Formula, Space group, Case, Theory, Result
CdI2-type PtSe₂, -, "ε = +2% along [0001], all other strain components zero", PBE+D3(BJ), nearest-neighbor distance averaged over all atoms 2.529 Å; shortest Se nearest-neighbour distance 2.529 Å; d_max from Se to its first coordination shell 2.529 Å
MgZn₂S₂Se, P3m1, "(0001) in-plane biaxial strain of +3%, no out-of-plane cell relaxation", PBE, nearest-neighbor distance averaged over all atoms 2.452 Å; shortest Mg nearest-neighbour distance 2.495 Å; d_max from Mg to its first coordination shell 2.499 Å
Ba₂ScNbO₆, Fm3̄m, in the unit cell of Ba₂YNbO₆, PBE, nearest-neighbor distance averaged over all atoms 2.255 Å; mean Sc-site bond distance (CN = 6) 2.205 Å
TaZrS₄, P6̄m2, in the unit cell of TaMoS₄, PBE+D3(BJ), nearest-neighbor distance averaged over all atoms 2.472 Å; mean Zr-site bond distance (CN = 6) 2.496 Å